1. Al(hfac)(CH3)2 adsorbed on Rh(211), hfac: hexafluoroacetylacetonate: rev-vdW-DF2 (remark: this method missed its lab check on binding energies; some starts fell apart, so it may be short-lived) harmonic ΔG<sub>ads</sub> at 200 °C, 10 Pa -1.20 eV, harmonic ΔG<sub>ads</sub> at 300 °C, 10 Pa -0.88 eV, harmonic ΔG<sub>ads</sub> at 400 °C, 10 Pa -0.56 eV
2. a-In–Ga–Zn–O with cation ratio In:Ga:Zn = 4:2:3, In atom (with a share of the trapped electrons; neighbours O at 2.10, 2.16, 2.20 and 2.56 Å; nearest metal In at 2.83 Å; 5.02 Å from the defect) at interstitial H (charge -1; as a hydroxyl; nearest metals Ga at 2.4 Å, Zn at 2.6 Å, Zn at 2.8 Å, In at 2.9 Å and Ga at 3.0 Å): LAK ΔSCF on r2SCAN geometries (remark: not checked against measurements; a learned potential made the glass; metals trap two of the electrons, and in HSE06 such forms are almost never as stable as charge +1; without the cell's charged background, about 0.2 eV higher per unit of positive charge) In 3d BE shift vs. mean In BE of the defect-free film -0.26 eV
3. Sc-substituted polar orthorhombic Hf<sub>0.5</sub>Zr<sub>0.5</sub>O<sub>2</sub> with Sc on 6.25% of cation sites and 1.56% of the O sites vacant to compensate it, (001) film at +2% biaxial strain, one quasi-random Hf15Zr15Sc2O63 cell, single domain, axis 1 the long one and 3 along the polarization as counted from fluorite: r2SCAN+rVV10 (remark: not checked against measurements) C44 81 GPa, C55 69 GPa, C66 101 GPa
4. pristine W(110), ordered monolayer of the amine C6H7N (R-NH2 → RNH2*, R = phenyl), 4.72 molecules per nm², 2 per cell: r2SCAN+rVV10 on rev-vdW-DF2 geometries (remark: this kind of calculation missed its lab check; such changes were mostly too negative) work function shift relative to the uncoated surface -2.64 eV
5. the gas-phase reaction Si(CH3)3(OCH3) + cyclo[OSiH2OSiH2] → Si(CH3)3(OSiH2OSiH2OCH3), second reactant: a molecular model of a siloxane ring of two Si; surface modeled: silica: r2SCAN-D4//ωB97X-D3(BJ) (remark: not checked against measurements) enthalpy change of the reaction at 298 K -155.2 kJ mol⁻¹
6. PbTe [Fm-3m], (110) surface, 16.2 Å slab, relaxed in the 1×1 cell, cut between atomic planes 2.31 Å apart, with Pb and Te outermost on both sides, on one of the slab's two faces, for the Te atom 0.37 Å below the outermost atom: DFT (r2SCAN) outward relaxation relative to the bulk-terminated position 0.20 Å, displacement parallel to the surface from the ideal bulk site 0.44 Å, Bader charge -0.72 e, minimum Te-Pb distance 3.055 Å
7. HCO adsorbed on Ru(0001) precovered with 1.9 (EtCp) per nm², 1.59 nm² cell: RPBE//rev-vdW-DF2 (remark: the same calculation in rev-vdW-DF2 missed its lab check on clean surfaces; an adsorbed state may be short-lived; the clean surface's cell may differ in width) ΔE<sub>ads</sub> relative to the clean surface (positive = weaker adsorption) 0.47 eV
8. gaseous SiClBrI, name: bromochloroiodosilyl radical: CCSD(T)//ωB97X-D3(BJ) adiabatic ionization energy 7.50 eV
9. CsCl-type ruthenium monoaluminide, Mg on the Al site (MgAl): RPBE (remark: not checked against measurements) V<sub>rel</sub> 3.4 Å^3, strain derivative of the formation energy under tensile biaxial strain in the (001) plane -44 meV/%, strain derivative of the defect formation energy under uniaxial tension along [100] -15 meV/%
10. GeSe<sub>2</sub> glass, reaction Se-Se + HF → Se-F + H-Se of one molecule with one Se-Se bond, at one 2.31 Å bond picked as typical, with the attacked Se bonded to 1 Se and 1 Ge, and the leaving Se to 1 Se and 1 Ge at an angle of 100° to the bond, in the product: r2SCAN+rVV10 (remark: a learned potential made the glass; the attacked bond doesn't fully break) partial charge of the attacked selenium from Bader analysis 0.48 e, Bader charge on the leaving Se atom 0.03 e, atoms-in-molecules (AIM) net charge of the molecule's fluorine -0.62 e, Bader charge on the transferred H atom 0.05 e
11. bixbyite In2O3 [Ia-3], N on O's site next to a vacancy of In, charge +2, C1 symmetry, local vibrational mode: the 3rd highest of 3 found about its light atoms: HSE06 at r2SCAN's lattice (remark: its lab check passed, but had no case like this; the defect has a further local mode, which wasn't calculated) harmonic vibrational frequency 839 cm^-1
12. platinum dialuminide [Fm-3m, #225], fluorite-type structure, in tension along [110], other stresses relaxed: DFT (r2SCAN) lowest phonon frequency at 12.5% tensile strain (small-supercell wavevectors, translational modes excluded, negative if imaginary) 1.02 THz, lowest phonon frequency at 17.5% tensile strain (small-supercell wavevectors, translational modes excluded, negative if imaginary) -0.58 THz